Relaxed structures from a DFT study of Sn on Ga's site at the As core of the 30° Shockley partial in GaAs (F-43m)

They can include metastable forms and reference structures, such as a clean host or a free molecule. Learned potentials proposed many of the starting structures, and made any amorphous part.

The defect in the dipole's cell (As288Ga287Sn, charge -3), relaxed in r2SCAN:
576
Lattice="21.4436 -19.6645 0.9696 20.3312 19.6645 -0.8532 0 0 16.0337" pbc="T T T"
As 12.499 9.404 -0.356
Ga 28.737 10.246 -0.291
As 17.198 6.128 -0.184
As 24.16 6.127 -0.153
Ga 19.515 6.939 -0.152
Ga 26.465 6.949 -0.207
As 19.494 9.394 -0.163
As 26.438 9.4 -0.211
Ga 14.83 10.213 -0.232
Ga 21.81 10.212 -0.157
As 14.855 12.675 -0.203
Ga 24.129 13.492 -0.152
Ga 17.252 3.67 -0.121
Ga 24.222 3.675 -0.1
As 21.815 12.665 -0.119
Ga 17.186 13.486 -0.129
As 24.146 15.94 -0.073
As 17.242 15.94 -0.042
Ga 19.573 16.774 -0.012
As 12.848 -0.426 0.094
Ga 12.991 -2.866 0.23
Ga 26.862 -2.86 0.237
As 10.732 -3.792 0.305
As 29.298 -6.942 0.407
Ga 10.719 -6.221 0.411
As 31.642 -3.586 0.396
Ga 31.625 -6.07 0.498
As 8.399 -6.986 0.589
Ga 6.111 -2.856 0.706
Ga 33.998 -2.807 0.863
As 6.25 -0.427 1.009
Ga 3.99 0.402 0.962
As 41.182 -0.428 1.115
Ga 38.909 0.412 1.169
As 4.248 2.861 1.231
As 34.158 -0.364 1.281
Ga 6.63 3.626 1.355
As 6.658 6.106 1.415
Ga 34.493 3.749 1.507
As 34.534 6.19 1.533
Ga 8.999 6.909 1.573
Ga 11.331 10.248 1.622
As 9.412 -0.418 1.723
As 11.43 2.795 1.715
As 32.192 2.998 1.674
As 13.693 6.124 1.726
Ga 29.915 7.005 1.668
As 29.9 9.442 1.688
Ga 13.734 3.658 1.803
Ga 27.681 3.684 1.849
As 27.628 6.14 1.789
Ga 16.015 6.94 1.806
As 16.004 9.4 1.786
As 22.966 9.389 1.844
Ga 18.328 10.213 1.839
Ga 25.276 10.207 1.805
As 25.264 12.653 1.84
As 18.439 2.855 1.904
As 25.386 2.857 1.909
Ga 20.746 3.669 1.916
As 20.685 6.123 1.86
Ga 22.995 6.939 1.852
As 18.343 12.669 1.877
Ga 20.664 13.49 1.896
As 16.294 -0.418 2.043
As 23.222 -0.422 2.045
As 30.041 -0.408 1.953
Ga 18.58 0.403 2.034
Ga 25.52 0.403 2.008
As 20.708 15.944 1.981
Ga 23.027 16.785 1.962
Ga 11.661 0.345 2.1
As 18.73 -16.789 2.215
Ga 21.051 -15.964 2.191
As 14.122 -3.703 2.245
As 21.05 -3.689 2.182
Ga 16.411 -2.868 2.181
Ga 23.359 -2.874 2.19
As 21.117 -13.507 2.261
Ga 16.508 -12.669 2.31
Ga 23.444 -12.694 2.281
As 16.512 -10.22 2.326
As 23.46 -10.235 2.299
Ga 18.822 -9.407 2.288
As 18.798 -6.955 2.263
As 25.775 -6.968 2.315
Ga 14.171 -6.149 2.314
Ga 21.109 -6.142 2.255
As 28.053 -3.682 2.285
Ga 30.372 -2.822 2.321
Ga 11.887 -9.435 2.424
Ga 25.789 -9.43 2.355
As 11.877 -6.998 2.41
Ga 28.098 -6.141 2.384
Sn 9.551 -2.86 2.45
Ga 32.167 0.657 2.376
As 30.456 -10.27 2.494
As 32.794 -6.936 2.538
Ga 7.246 -6.216 2.629
As 7.131 -3.78 2.717
Ga 35.134 -6.151 2.759
As 35.186 -3.692 2.846
Ga 37.543 -2.892 2.943
As 2.817 -0.418 2.954
Ga 0.543 0.413 3.03
Ga 7.572 0.324 3.125
As 37.776 -0.438 3.157
Ga 35.5 0.365 3.25
As 7.806 2.8 3.385
As 35.619 2.854 3.461
As 10.173 6.063 3.612
Ga 33.384 7.007 3.552
Ga 10.18 3.566 3.656
Ga 31.087 3.855 3.689
As 31.056 6.269 3.677
Ga 12.494 6.925 3.705
As 12.499 9.404 3.653
Ga 28.744 10.23 3.718
As 14.942 2.849 3.843
As 28.845 2.865 3.841
As 17.198 6.126 3.825
Ga 26.469 6.954 3.8
As 19.494 9.393 3.845
As 26.438 9.401 3.799
Ga 14.828 10.218 3.778
As 14.849 12.683 3.808
As 21.919 2.852 3.931
Ga 17.252 3.669 3.889
Ga 24.219 3.672 3.908
As 24.164 6.126 3.855
Ga 19.514 6.938 3.858
Ga 21.81 10.212 3.854
As 21.816 12.664 3.889
Ga 17.181 13.489 3.885
Ga 24.13 13.491 3.866
As 24.148 15.938 3.946
Ga 15.12 0.395 4.029
Ga 22.051 0.399 4.036
Ga 28.914 0.384 3.977
As 17.233 15.944 3.978
Ga 19.565 16.776 4.002
As 12.848 -0.431 4.121
As 19.756 -0.417 4.051
As 26.631 -0.422 4.054
As 22.195 -16.789 4.187
Ga 17.583 -15.967 4.237
Ga 24.542 -15.974 4.209
As 17.577 -3.687 4.195
As 24.537 -3.698 4.219
Ga 19.876 -2.868 4.172
As 17.649 -13.507 4.299
As 24.601 -13.512 4.287
Ga 19.963 -12.69 4.272
As 19.977 -10.232 4.291
Ga 15.355 -9.403 4.338
Ga 22.295 -9.419 4.298
As 15.33 -6.957 4.317
As 22.275 -6.963 4.27
Ga 24.595 -6.153 4.301
Ga 17.634 -6.137 4.264
Ga 12.994 -2.873 4.259
Ga 26.851 -2.868 4.253
Ga 26.946 -12.722 4.377
As 13.049 -10.221 4.418
As 26.964 -10.248 4.375
As 29.302 -6.942 4.415
Ga 10.722 -6.227 4.434
As 31.657 -3.585 4.401
Ga 29.294 -9.421 4.473
Ga 31.63 -6.071 4.504
As 8.404 -6.996 4.612
As 10.749 -3.798 4.553
Ga 6.11 -2.85 4.798
Ga 34.035 -2.846 4.857
Ga 32.249 0.654 4.859
As 6.252 -0.422 5.037
Ga 3.995 0.403 4.968
As 41.154 -0.424 5.139
Ga 38.87 0.41 5.208
As 4.25 2.862 5.241
As 34.367 -0.432 5.278
Ga 6.634 3.621 5.377
As 6.66 6.102 5.427
Ga 34.513 3.755 5.481
As 34.542 6.194 5.532
As 32.229 2.978 5.637
Ga 9 6.908 5.583
Ga 11.33 10.248 5.631
As 11.418 2.773 5.725
As 13.689 6.115 5.734
Ga 29.91 7.015 5.71
As 29.899 9.449 5.715
As 9.407 -0.574 5.763
Ga 13.721 3.645 5.813
Ga 27.673 3.689 5.827
As 27.624 6.144 5.799
Ga 16.011 6.935 5.813
As 16.003 9.396 5.792
Ga 18.327 10.208 5.847
Ga 25.279 10.214 5.816
As 30.24 -0.35 5.948
As 18.441 2.856 5.913
As 25.379 2.857 5.918
Ga 20.748 3.669 5.926
As 20.687 6.123 5.869
Ga 22.998 6.941 5.859
As 22.969 9.392 5.852
As 18.344 12.664 5.882
As 25.274 12.66 5.851
Ga 20.665 13.488 5.904
Ga 18.584 0.403 6.04
Ga 25.484 0.403 6.042
As 20.708 15.94 5.987
Ga 23.025 16.782 5.976
As 16.298 -0.417 6.052
As 23.199 -0.425 6.065
Ga 11.601 0.312 6.111
As 18.722 -16.79 6.227
Ga 21.047 -15.966 6.202
As 21.046 -3.69 6.192
Ga 16.416 -2.867 6.194
Ga 23.354 -2.877 6.2
As 21.115 -13.507 6.27
Ga 16.513 -12.665 6.315
Ga 23.443 -12.694 6.29
As 16.513 -10.217 6.334
As 23.462 -10.233 6.307
Ga 18.822 -9.406 6.297
As 18.796 -6.955 6.272
As 25.784 -6.961 6.322
Ga 14.169 -6.147 6.326
Ga 21.107 -6.143 6.264
As 14.131 -3.701 6.27
As 28.077 -3.663 6.29
Ga 30.4 -2.784 6.32
Ga 11.888 -9.434 6.442
Ga 25.793 -9.425 6.363
As 11.877 -7.002 6.434
Ga 28.109 -6.128 6.39
As 30.456 -10.27 6.503
As 32.79 -6.936 6.549
Ga 9.527 -2.845 6.52
Ga 7.247 -6.17 6.643
As 7.253 -3.745 6.729
Ga 35.129 -6.15 6.779
As 35.171 -3.689 6.881
Ga 37.523 -2.879 6.961
As 2.827 -0.421 6.958
Ga 0.56 0.414 7.029
As 37.695 -0.418 7.203
Ga 7.631 0.293 7.152
Ga 35.405 0.445 7.333
As 7.817 2.782 7.396
As 35.601 2.904 7.479
As 10.174 6.064 7.62
Ga 33.384 6.986 7.559
Ga 10.18 3.567 7.664
Ga 31.087 3.732 7.675
As 31.076 6.182 7.676
Ga 12.494 6.924 7.713
As 12.499 9.403 7.661
Ga 28.736 10.255 7.729
As 14.94 2.847 7.85
As 28.815 2.887 7.839
As 17.197 6.126 7.833
Ga 26.465 6.951 7.811
As 26.439 9.401 7.808
Ga 14.83 10.212 7.786
As 14.854 12.674 7.814
Ga 28.997 0.442 7.912
As 21.921 2.852 7.942
Ga 17.249 3.669 7.897
Ga 24.222 3.676 7.917
As 24.16 6.128 7.865
Ga 19.514 6.939 7.866
As 19.494 9.394 7.855
Ga 21.81 10.213 7.862
As 21.816 12.665 7.899
Ga 17.185 13.485 7.888
Ga 24.129 13.496 7.872
As 26.699 -0.411 8.031
Ga 15.111 0.393 8.036
As 17.241 15.94 7.976
As 24.16 15.941 7.952
Ga 19.571 16.774 8.008
As 12.842 -0.433 8.118
As 19.747 -0.418 8.064
Ga 22.038 0.399 8.053
As 22.199 -16.788 8.194
Ga 24.544 -15.973 8.218
As 17.577 -3.689 8.207
As 24.545 -3.691 8.224
Ga 19.875 -2.87 8.184
Ga 17.584 -15.96 8.25
As 17.647 -13.501 8.309
As 24.602 -13.511 8.295
Ga 19.963 -12.687 8.281
As 19.978 -10.23 8.299
Ga 15.351 -9.41 8.347
Ga 22.297 -9.416 8.306
As 15.327 -6.963 8.327
As 22.279 -6.959 8.277
Ga 17.63 -6.14 8.274
Ga 24.6 -6.148 8.308
Ga 12.946 -2.877 8.264
Ga 26.862 -2.86 8.253
Ga 26.947 -12.722 8.386
As 13.047 -10.238 8.429
As 26.963 -10.248 8.383
As 29.298 -6.942 8.424
Ga 10.713 -6.177 8.44
As 31.642 -3.586 8.413
Ga 29.293 -9.421 8.48
Ga 31.625 -6.07 8.515
As 10.687 -3.757 8.456
As 8.402 -6.98 8.618
Ga 6.136 -2.866 8.769
Ga 33.998 -2.807 8.88
As 6.253 -0.432 9.038
Ga 3.999 0.399 8.977
As 41.181 -0.428 9.132
Ga 38.909 0.412 9.186
As 4.252 2.859 9.249
As 34.159 -0.364 9.298
Ga 6.638 3.616 9.38
As 6.661 6.099 9.433
Ga 34.493 3.748 9.524
As 34.535 6.189 9.55
Ga 8.999 6.909 9.59
Ga 11.331 10.248 9.638
As 11.42 2.775 9.732
As 32.192 2.997 9.691
As 13.69 6.117 9.743
Ga 29.914 7.008 9.685
As 29.9 9.443 9.705
As 9.408 -0.563 9.77
Ga 13.721 3.647 9.821
As 27.628 6.14 9.806
Ga 16.012 6.936 9.822
As 16.003 9.397 9.803
Ga 25.279 10.218 9.822
As 18.438 2.855 9.921
As 25.386 2.857 9.926
Ga 20.745 3.67 9.932
Ga 27.681 3.685 9.866
As 20.686 6.124 9.877
Ga 22.996 6.941 9.869
As 22.969 9.393 9.861
Ga 18.326 10.211 9.856
As 18.342 12.668 9.893
As 25.275 12.662 9.857
Ga 20.663 13.49 9.913
As 30.041 -0.408 9.97
Ga 25.52 0.404 10.025
As 20.708 15.943 9.998
Ga 23.029 16.782 9.978
As 16.291 -0.418 10.06
As 23.223 -0.422 10.062
Ga 11.604 0.313 10.11
Ga 18.576 0.402 10.051
As 18.73 -16.789 10.232
Ga 21.051 -15.964 10.208
As 21.052 -3.689 10.2
Ga 16.403 -2.868 10.199
Ga 23.36 -2.874 10.207
As 21.116 -13.507 10.278
Ga 16.508 -12.669 10.327
Ga 23.443 -12.694 10.298
As 16.512 -10.22 10.343
As 23.46 -10.235 10.316
Ga 18.822 -9.407 10.305
As 18.798 -6.956 10.28
As 25.775 -6.968 10.331
Ga 14.162 -6.143 10.332
Ga 21.109 -6.142 10.272
As 14.117 -3.699 10.265
As 28.054 -3.682 10.302
Ga 30.372 -2.822 10.338
Ga 11.885 -9.426 10.442
Ga 25.789 -9.429 10.371
As 11.87 -6.993 10.429
Ga 28.098 -6.141 10.401
Ga 32.167 0.657 10.393
As 30.456 -10.27 10.511
Ga 9.542 -2.859 10.464
As 32.794 -6.936 10.555
Ga 7.248 -6.163 10.648
As 7.26 -3.74 10.727
Ga 35.134 -6.151 10.776
As 35.185 -3.692 10.863
Ga 37.541 -2.892 10.96
As 2.816 -0.419 10.967
Ga 0.544 0.413 11.045
Ga 7.626 0.294 11.145
As 37.777 -0.438 11.175
Ga 35.5 0.364 11.268
As 7.815 2.783 11.404
As 35.619 2.853 11.478
As 10.174 6.065 11.628
Ga 33.384 7.006 11.568
Ga 10.178 3.568 11.667
Ga 31.087 3.854 11.705
As 31.056 6.269 11.693
Ga 12.494 6.925 11.72
As 12.499 9.405 11.67
Ga 28.743 10.238 11.733
As 17.197 6.125 11.841
Ga 26.468 6.956 11.816
As 26.439 9.403 11.814
Ga 14.828 10.219 11.795
As 14.848 12.683 11.824
As 14.94 2.847 11.858
As 21.919 2.852 11.948
As 28.845 2.865 11.857
Ga 17.249 3.668 11.905
Ga 24.219 3.672 11.924
As 24.164 6.126 11.871
Ga 19.514 6.938 11.874
As 19.494 9.393 11.862
Ga 21.81 10.213 11.869
As 21.817 12.665 11.905
Ga 17.181 13.489 11.901
Ga 24.13 13.494 11.875
Ga 15.108 0.393 12.044
Ga 28.914 0.384 11.994
As 17.232 15.945 11.995
As 24.162 15.94 11.955
Ga 19.564 16.776 12.017
As 12.84 -0.433 12.124
As 19.756 -0.417 12.066
As 26.631 -0.422 12.071
Ga 22.05 0.399 12.052
As 22.196 -16.789 12.203
Ga 24.543 -15.974 12.224
As 17.579 -3.687 12.208
As 24.538 -3.697 12.236
Ga 19.877 -2.868 12.188
Ga 17.583 -15.967 12.253
As 17.649 -13.507 12.315
As 24.601 -13.512 12.303
Ga 19.963 -12.69 12.289
As 19.977 -10.232 12.308
Ga 22.295 -9.419 12.315
As 15.329 -6.956 12.331
As 22.275 -6.963 12.287
Ga 24.595 -6.153 12.318
Ga 17.632 -6.137 12.28
Ga 12.944 -2.878 12.263
Ga 26.852 -2.868 12.27
Ga 26.946 -12.722 12.391
As 13.05 -10.223 12.432
As 26.963 -10.248 12.39
Ga 15.354 -9.402 12.354
As 29.302 -6.941 12.431
Ga 10.712 -6.176 12.439
As 10.681 -3.755 12.432
As 31.656 -3.585 12.418
Ga 29.294 -9.421 12.489
Ga 31.63 -6.071 12.521
As 8.405 -6.991 12.619
Ga 6.139 -2.868 12.761
Ga 34.035 -2.846 12.874
Ga 32.25 0.653 12.875
As 6.244 -0.431 13.027
Ga 3.993 0.404 12.979
As 41.155 -0.424 13.156
Ga 38.871 0.41 13.225
As 34.367 -0.431 13.295
As 4.252 2.862 13.256
Ga 6.636 3.623 13.383
As 6.66 6.104 13.44
Ga 34.513 3.754 13.498
As 34.542 6.194 13.549
Ga 8.999 6.909 13.597
Ga 11.33 10.249 13.647
As 11.421 2.779 13.737
As 32.229 2.978 13.654
Ga 29.91 7.015 13.726
As 29.899 9.448 13.727
As 9.402 -0.542 13.782
Ga 13.723 3.649 13.828
Ga 27.673 3.689 13.844
As 13.69 6.117 13.75
As 27.623 6.144 13.814
Ga 16.012 6.936 13.83
As 16.003 9.397 13.809
Ga 25.279 10.215 13.829
As 18.441 2.856 13.929
As 25.379 2.857 13.934
Ga 20.747 3.669 13.942
As 20.688 6.124 13.885
Ga 22.998 6.941 13.875
As 22.97 9.392 13.868
Ga 18.327 10.209 13.863
As 18.344 12.664 13.899
As 25.274 12.661 13.863
Ga 20.665 13.488 13.918
As 30.24 -0.35 13.965
As 20.708 15.941 14
Ga 23.026 16.782 13.976
As 16.297 -0.417 14.064
As 23.199 -0.425 14.081
Ga 11.605 0.319 14.112
Ga 18.584 0.403 14.056
Ga 25.484 0.403 14.059
As 18.722 -16.789 14.244
Ga 21.047 -15.966 14.218
As 21.046 -3.69 14.209
Ga 16.413 -2.867 14.202
Ga 23.354 -2.877 14.217
As 21.115 -13.507 14.287
Ga 16.513 -12.666 14.331
Ga 23.443 -12.694 14.306
As 16.513 -10.218 14.35
As 23.462 -10.233 14.324
Ga 18.822 -9.406 14.314
As 18.796 -6.955 14.288
As 25.784 -6.96 14.339
Ga 14.167 -6.146 14.34
Ga 21.107 -6.143 14.281
As 14.127 -3.701 14.26
As 28.077 -3.663 14.307
Ga 30.4 -2.784 14.337
Ga 25.793 -9.425 14.379
As 11.874 -7 14.426
Ga 28.11 -6.127 14.407
Ga 9.523 -2.848 14.416
As 30.456 -10.27 14.52
Ga 11.888 -9.433 14.45
As 32.79 -6.936 14.566
Ga 7.246 -6.169 14.642
As 7.256 -3.743 14.727
Ga 35.129 -6.15 14.795
As 35.171 -3.689 14.898
Ga 37.523 -2.879 14.978
As 2.829 -0.421 14.972
Ga 0.561 0.414 15.046
Ga 7.58 0.305 15.115
As 37.695 -0.418 15.22
Ga 35.406 0.446 15.351
As 7.809 2.786 15.408
As 35.601 2.904 15.497
As 10.173 6.064 15.636
Ga 33.383 6.986 15.574
Ga 10.178 3.567 15.672
Ga 31.087 3.732 15.691
As 31.076 6.182 15.692
Ga 12.494 6.924 15.728
Ga 28.997 0.441 15.928
As 14.943 2.85 15.865
As 28.815 2.887 15.856
As 26.698 -0.411 16.048
As 21.921 2.852 15.958
As 19.747 -0.419 16.08
Ga 15.121 0.396 16.05
Ga 22.038 0.398 16.07
As 22.198 -16.788 16.21
Ga 24.543 -15.973 16.231
As 17.574 -3.689 16.218
As 24.545 -3.691 16.241
Ga 19.873 -2.87 16.199
Ga 17.585 -15.96 16.267
As 17.647 -13.502 16.325
As 24.601 -13.511 16.311
Ga 19.963 -12.687 16.298
As 19.978 -10.23 16.316
Ga 22.297 -9.416 16.323
As 15.328 -6.964 16.339
As 22.279 -6.959 16.294
Ga 17.631 -6.14 16.289
Ga 24.6 -6.149 16.324
Ga 26.946 -12.72 16.398
As 13.046 -10.237 16.44
As 26.963 -10.247 16.399
Ga 15.351 -9.411 16.363
Ga 29.293 -9.421 16.497
